Task: estimate the r2SCAN result for AgCu₂Mg₃Y₃ (space group P-62m, no. 189).
Answer: interband contribution to ε_2 at 3 eV 8.6 and interband contribution to ε_2 at 5 eV 6.0

Q: What does r2SCAN give for Al₂In₄La₃ (space group C2/m, no. 12)?
A: The interband contribution to ε_2 at 3 eV is 15 and the interband contribution to ε_2 at 5 eV is 8.4.

Task: estimate the r2SCAN result for RuYb (space group Pm-3m, no. 221).
Answer: interband contribution to ε_2 at 0.5 eV 46, interband contribution to ε_2 at 0.75 eV 46, interband contribution to ε_2 at 1 eV 30, interband contribution to ε_2 at 1.25 eV 9.7, interband contribution to ε_2 at 1.5 eV 9.4 and interband contribution to ε_2 at 2 eV 12

Task: estimate the r2SCAN result for AlGa₂IrSc₃Ge₂ (space group Amm2, no. 38).
Answer: interband contribution to ε_2 at 0.5 eV 16, interband contribution to ε_2 at 0.75 eV 6.3, interband contribution to ε_2 at 1 eV 9.5, interband contribution to ε_2 at 1.25 eV 21, interband contribution to ε_2 at 1.5 eV 18 and interband contribution to ε_2 at 2 eV 20

Task: estimate the r2SCAN result for Zn₃Pd (space group I4/mmm, no. 139).
Answer: interband contribution to ε_2 at 0.5 eV 34, interband contribution to ε_2 at 0.75 eV 40, interband contribution to ε_2 at 1 eV 22, interband contribution to ε_2 at 1.25 eV 21, interband contribution to ε_2 at 1.5 eV 19 and interband contribution to ε_2 at 2 eV 16

Q: What does r2SCAN give for Ba₃Sb₂O₇ (space group I4/mmm, no. 139)?
A: The interband contribution to ε_2 at 0.5 eV is 0.00, the interband contribution to ε_2 at 0.75 eV is 0.06, the interband contribution to ε_2 at 1 eV is 2.6, the interband contribution to ε_2 at 1.25 eV is 12, the interband contribution to ε_2 at 1.5 eV is 0.36 and the interband contribution to ε_2 at 2 eV is 0.00.

Q: What does r2SCAN give for AlAu₆Y₂ (space group P-3m1, no. 164)?
A: The interband contribution to ε_2 at 3 eV is 4.2 and the interband contribution to ε_2 at 5 eV is 7.2.

Q: What does r2SCAN give for Sn₃GaAu₄Sr₂ (space group P-4m2, no. 115)?
A: The interband contribution to ε_2 at 3 eV is 9.5 and the interband contribution to ε_2 at 5 eV is 5.5.